First-principles data

polar o-phase (Pca21) ZrO$_2$ (001) film with 6 layers of metal ions and vacuum on both sides, polar axis c, 1×2 cell, with 1 × (O²⁻ added on the positive face and O²⁻ taken off on the negative face) per 53 Å² cell by PBEsol on r2SCAN+rVV10 geometries (remark: not checked against measurements; it may have no barrier to the lower form; rough, as the bare film leaves this phase; only metastable) → energy change from the bare film (per pair of charges put on the faces, negative if favorable) 2.458 eV
polar o-phase (Pca21) Hf$_{0.5}$Zr$_{0.5}$O$_2$ (101) film with 12 layers of metal ions and vacuum on both sides, polar axis c, Hf and Zr in alternate planes, with 1 × (OH⁻ added on the positive face and H⁺ added on the negative face) per 37 Å² cell by one-shot HSE06 on r2SCAN+rVV10 orbitals and geometries (remark: not checked against measurements; the bare film is only metastable) → energy change from the bare film (per pair of charges put on the faces, taking up H2O, negative if favorable) -3.205 eV